Within DFT-PBEsol, Co4Pt5Ni4 [I4/m] is found to have a bulk elastic modulus of 246 GPa.
Ca3Cd4 [Immm] was studied in PET-MAD-S 1.6 (machine-learned potential), where its bulk elastic modulus equals 33 GPa.
ScPtAl [Pnma] was studied in DFT-PBEsol, where its bulk elastic modulus equals 134 GPa.
Ca2GeTe3 [Immm] was studied in DFT (r2SCAN), where its bulk elastic modulus equals 43 GPa.
Within SevenNet-l3i5 (machine-learned potential), Sr3RhIn3Sn2 [P-62m] is found to have a bulk elastic modulus of 36 GPa.
LaY2Lu3N6 [C2/m] was studied in DFT (r2SCAN), where its bulk elastic modulus equals 167 GPa.
Within PET-OMat-S (machine-learned potential), Hf2TiGa2 [P4/mbm] is found to have a bulk elastic modulus of 118 GPa.
Within DFT-PBEsol, LuFeNO [P4/mmm] is found to have a bulk elastic modulus of 175 GPa.
ordered Pb2SnMgTe3.5S0.5 [P1] was studied in PET-OMAD-S (machine-learned potential), where its bulk elastic modulus equals 39 GPa.
Within MACE-MPA-0 (machine-learned potential), Mo3Si5C8 [R3m] is found to have a bulk elastic modulus of 179 GPa.
Sc3Cu2AgSe6 [P-31m] was studied in DFT-PBEsol, where its bulk elastic modulus equals 83 GPa.
La4PdPt3P2As2O4 [Fmm2] was studied in MACE-MPA-0 (machine-learned potential), where its bulk elastic modulus equals 89 GPa.
Within MACE-MPA-0+D3(BJ) (machine-learned potential), CdGa2Se2Te2 [P1] is found to have a bulk elastic modulus of 36 GPa.
ordered In0.5Ga0.5AlBP3 [P1] was studied in PET-OMat-S (machine-learned potential), where its bulk elastic modulus equals 92 GPa.
Ba5ZnCd5 [Amm2] was studied in PET-OMat-S (machine-learned potential), where its bulk elastic modulus equals 20 GPa.
Within MACE-MPA-0 (machine-learned potential), URe3O12 [Im-3m] is found to have a bulk elastic modulus of 183 GPa.